Simulation summary

We ran r²SCAN+rVV10, from the optical spectrum on InSb3Te2 (P-3m1) and found that its plasma energy of the free electrons is 3.45 eV.
We ran r²SCAN+rVV10, from the optical spectrum on Li2InBi (Fm-3m) and found that its plasma energy of the free electrons is 1.70 eV.